First-principles data

Formula  System  Theory  Wiberg bond index between As and the carboxyl O of the ligand  min. As–O(hydroxo) Wiberg bond order (WBO)  Maximum As–OH Wiberg bond index
aqueous [As(C3H2O4)(OH)4]⁻  trigonal bipyramidal, singlet, ligand bound by 1 carboxyl O; ligand, in any protonation state: malonate  ωB97M-V/SMD//B3LYP-D4 with no outer waters  0.43  0.70  0.83